Computed values

[SCAN+rVV10] CsTiTe2 (C2/c): energy of formation = -1.02 eV/atom
[MS1] Ge₈S₃Se₃Te₂ (#8), isolated sheet, 1-layer slab (remark: doubtful: it includes the strain energy of another functional's geometry): energy of formation = -0.09 eV/atom
[r2SCAN+rVV10] Pt₈Ag intermetallic (#162) (remark: doubtful: it includes the strain energy of another functional's geometry): energy of formation = 0.01 eV/atom
[r²SCAN] Fe₂Ni₇ intermetallic (#162): energy of formation = -0.04 eV/atom
[r2SCAN+SOC] magnesium mercury zinc sulfide Mg₂HgZnS₄ (#156) (remark: doubtful: it includes the strain energy of another functional's geometry): energy of formation = -1.13 eV/atom
[mBEEF] LaSSeY (#160) (remark: doubtful: it includes the strain energy of another functional's geometry): energy of formation = -2.13 eV/atom
[r2SCAN+SOC] V4AuC3 (P63/mmc) (remark: doubtful: it includes the strain energy of another functional's geometry): energy of formation = -0.56 eV/atom
[optB88-vdW] Y3Cu2 (Cmmm) (remark: doubtful: it includes the strain energy of another functional's geometry): energy of formation = -0.19 eV/atom
[r2SCAN+D3(BJ)] Bi2Sb4SeTe8 (C2/m), sheet, 1 layer: energy of formation = -0.14 eV/atom
[r²SCAN] As₂BiGa₅InSb₃ (#6): energy of formation = -0.23 eV/atom
[SCAN] Rh2O3(II)-type aluminum oxide (remark: doubtful: it includes the strain energy of another functional's geometry): energy of formation = -3.33 eV/atom; vs lab value: Al2O3 (corundum, R-3c): formation enthalpy = -1675.7 kJ/mol (298 K, internally consistent dataset, optimised value)
[r²SCAN] Ir₂MgRu₂Sc₃Zn₄ (#8): energy of formation = -0.50 eV/atom
[vdW-DF2] Al₈As₃P₅ (#6) (remark: doubtful: it includes the strain energy of another functional's geometry): energy of formation = -0.78 eV/atom
[SevenNet-0 (machine-learned potential)] Cr₃Pd intermetallic (#223): energy of formation = 0.14 eV/atom
[PET-OMat-S (machine-learned potential)] Fe₂Co₃Ni₂ intermetallic (#160): energy of formation = 0.02 eV/atom
[PET-OMAD-S (machine-learned potential)] RuPt₂Au intermetallic (#166): energy of formation = 0.07 eV/atom
[rev-vdW-DF2] Ba₂PtGa intermetallic (#160) (remark: doubtful: it includes the strain energy of another functional's geometry): energy of formation = -0.64 eV/atom
[r²SCAN] CdHgSeTe₃Zn₂ (#8): energy of formation = -0.50 eV/atom
[PET-OMat-S (machine-learned potential)] tungsten molybdenum germanide WMo₂Ge₆ (#71): energy of formation = -0.06 eV/atom
[GGA-PBEsol] FH₃Mg₈N₄ (#166): energy of formation = -0.85 eV/atom
[vdW-DF-cx] GaAl4AsSb4 (R3m) (remark: doubtful: it includes the strain energy of another functional's geometry): energy of formation = -0.14 eV/atom
[LDA] cesium rubidium gold sulfide CsRbAu₂S₄ (#83) (remark: doubtful: it includes the strain energy of another functional's geometry): energy of formation = -0.68 eV/atom
[HSE] AsO₄Pd (#109) (remark: doubtful: it includes the strain energy of another functional's geometry): energy of formation = -0.65 eV/atom
[r2SCAN-L] silver zinc tin sulfide (Ag₂ZnSnS₄) (#26) (remark: doubtful: it includes the strain energy of another functional's geometry): energy of formation = -0.44 eV/atom
[HSE] CaFe₂PSi (#107) (remark: doubtful: it includes the strain energy of another functional's geometry): energy of formation = -0.14 eV/atom
[MACE-MPA-0 (machine-learned potential)] MgEr₂ intermetallic (#139): energy of formation = -0.03 eV/atom
[GGA-PBEsol] AsIrLaPRu (#20): energy of formation = -0.91 eV/atom
[rVV10] Hf₄Se₅Te₃ (#6): energy of formation = -1.07 eV/atom
[TM] Cu₂GeHgS₃Se (#8) (remark: doubtful: it includes the strain energy of another functional's geometry): energy of formation = -0.24 eV/atom
[vdW-DF3-opt1] Nb2Mo8CuPtAl4 (Cm) (remark: doubtful: it includes the strain energy of another functional's geometry): energy of formation = -0.15 eV/atom
[HSE] Eu₂Ca₄Sn₅Pb₃ intermetallic (#5) (remark: doubtful: it includes the strain energy of another functional's geometry): energy of formation = -0.51 eV/atom
[PET-MAD-S 1.6 (machine-learned potential)] K2TlVSe4 (I-42m): energy of formation = -1.06 eV/atom